Simulation summary

Formula & Space group & System & Functional & Remark & Surface energy [J/m²] \\
\hline
AlTiZrSc (1 0 0) surface & P4/nmm, #129 & film thickness 6.2 Å & HSE & doubtful: it includes the strain energy of another functional's geometry & 1.63 \\
PtIr5 (0 1 0) surface & Cmmm, #65 & film thickness 5.8 Å & r2SCAN+SOC & doubtful: it includes the strain energy of another functional's geometry & 3.18 \\
Si4C (1 0 1) surface & I41/amd, #141 & film thickness 10.4 Å & LDA & doubtful: it includes the strain energy of another functional's geometry & 1.22 \\
Al4Ni2RhIr (1 1 0) surface & P4/mmm, #123 & film thickness 10.4 Å & PET-OMat-S (machine-learned potential) & - & 1.62 \\
Al4GaP2As3 (1 0 0) surface & I-4m2, #119 & film thickness 4.0 Å & GGA-PBEsol & - & 0.70 \\
Zr2Ta2Rh & I4/mmm & (110) surface, 4.7 Å film & BEEF-vdW & doubtful: it includes the strain energy of another functional's geometry & 2.04 \\
CrCdTlCl6 (11-20) surface & P312, #149 & film thickness 6.5 Å & MACE-MPA-0 (machine-learned potential) & - & 0.13 \\
AgAuMn (1 1 0) surface & I4mm, #107 & film thickness 4.7 Å & PET-OMat-S (machine-learned potential) & - & 0.87 \\
NiRhMo2 (1 1 0) surface & Pmmm, #47 & film thickness 6.6 Å & HSE & doubtful: it includes the strain energy of another functional's geometry & 2.70 \\
HfTi4C5 & C2/m & (100) surface, 8.9 Å film & GGA-PBEsol & - & 4.19 \\
AuNaO2 (1 0 0) surface & Cmcm, #63 & film thickness 5.4 Å & r2SCAN+D4 & - & 0.39 \\
ZnCo2Y (11-20) surface & R3m, #160 & film thickness 4.0 Å & HSE & doubtful: it includes the strain energy of another functional's geometry & 1.49 \\
Sr4Sb2O (1 0 0) surface & I4mm, #107 & film thickness 9.9 Å & MACE-MPA-0 (machine-learned potential) & doubtful & 0.60 \\
Ag3NiHf2 (1 1 0) surface & P4mm, #99 & film thickness 4.8 Å & PET-OMat-S (machine-learned potential) & - & 1.25 \\
GaZnMn4C2 (11-20) surface & P-6m2, #187 & film thickness 5.7 Å & BEEF-vdW & doubtful: it includes the strain energy of another functional's geometry & 1.98 \\
NiZr2Si2 (0 1 0) surface & C2/m, #12 & film thickness 3.9 Å & PET-OMat-S (machine-learned potential) & - & 2.20 \\